Calculated properties

At the SevenNet-0 (machine-learned potential) level, As1 Cs2 Na8 P3 Rb2 in Fmm2 (remark: doubtful: it relaxed to a cell whose proportions differ from the given one's by over 8%) shows an energy of formation of -0.3 eV per atom.
According to MACE-MPA-0 (machine-learned potential), Ag1 Au1 Br6 Cs8 in Immm has an energy of formation of -1.5 eV per atom.
According to rev-vdW-DF2, Pt1 Se6 Sn1 Zr1 in Cm has an energy of formation of -0.7 eV per atom.
At the mBEEF level, Cr4 V3 W1 in Im-3m (remark: doubtful: it includes the strain energy of another functional's geometry) shows an energy of formation of 0.0 eV per atom.
At the DFT (PBEsol) level, B1 Ni2 Pd1 in Cmcm shows an energy of formation of -0.3 eV per atom.
At the r2SCAN meta-GGA level, N1 Pd1 Ti2 in R-3m shows an energy of formation of -1.3 eV per atom.
At the DFT (PBEsol) level, Ba2SrS3 in P-3m1 shows an energy of formation of -2.2 eV per atom.
According to HSE06 hybrid DFT, Y4BSe3 in Cmmm has an energy of formation of -1.7 eV per atom.